r²SCAN molecular dynamics run on (-111) surface of monoclinic HfO₂, originally clean, then Cl-substituted (O replaced by 2 Cl, 0.8 per nm²), recoil ejection of HfCl from the surface, 19.76 eV recoil along the outward surface normal applied to HfCl as a unit, bridging ligands included, 6 Hf-O and 1 Cl-Hf surface bonds, Hf 2.45 Å beneath the topmost atom, 1.31 nm² supercell, T = 0 K, single MD trajectory finished: increase in potential energy at t = 115.48 fs = 11.11 eV, increase in potential energy at t = 136.21 fs = 12.03 eV, increase in potential energy at t = 161.86 fs = 11.93 eV, increase in potential energy at t = 194.52 fs = 13.92 eV, increase in potential energy at t = 226.91 fs = 14.08 eV, increase in potential energy at t = 256.91 fs = 13.36 eV